DFT results

DFT (LDA) predicts that perovskite SrTiO3 with 6 Ca for Sr and 6 Zr for Ti in 8 formula units (one quasi-random cell, stress-free, space group P1, pseudocubic axes a ≤ b ≤ c, single domain at 0 K and fixed strain) (remark: the same calculation in r2SCAN+rVV10 missed its lab check; the perovskite cell's tilts and polarity may come from its cation order; the cell is polar, so this may be a frozen ferroelectric's response; omits the quantum motion that keeps real SrTiO3 non-polar) has a lowest principal static permittivity of 29.9, a middle principal static permittivity of 40.6 and a highest principal static permittivity of 78.5.
r2SCAN+rVV10 with PBEsol's Born charges and ε∞ predicts that GdScO₃ in its perovskite form ((110) film at -2% biaxial strain, space group Pnma, pseudocubic axes a ≤ b, single domain at 0 K and fixed strain) (remark: not checked against measurements) has a lowest principal static permittivity of 21.8, a middle principal static permittivity of 25.4 and a highest principal static permittivity of 25.9.
DFT (LDA) gives Nb-substituted perovskite KTaO₃ (2 Nb on Ta sites per 8 formula units) (one quasi-random cell, stress-free, space group P4mm, pseudocubic axes a ≤ b ≤ c, single domain at 0 K and fixed strain) (remark: the same calculation in r2SCAN+rVV10 missed its lab check; a very soft mode makes the permittivity uncertain along one axis; functionals disagree over twofold along one direction; functionals disagree on how polar it is; the cell is polar, so this may be a frozen ferroelectric's response; the soft mode is very sensitive to the pseudopotentials) a lowest principal static permittivity of 144, a middle principal static permittivity of 700 and a highest principal static permittivity of 700.
r2SCAN+rVV10 with PBEsol's Born charges and ε∞ predicts that the RP-type layered perovskite Sr₄Zr₃O₁₀ ((001) film at 0% biaxial strain, space group P21/c, the ideal Ruddlesden-Popper cell's axes a ≤ b, single domain at 0 K and fixed strain) (remark: not checked against measurements; the Ruddlesden-Popper cell can't hold tilts that may lower it) has a lowest principal static permittivity of 21.0, a middle principal static permittivity of 28.8 and a highest principal static permittivity of 36.4.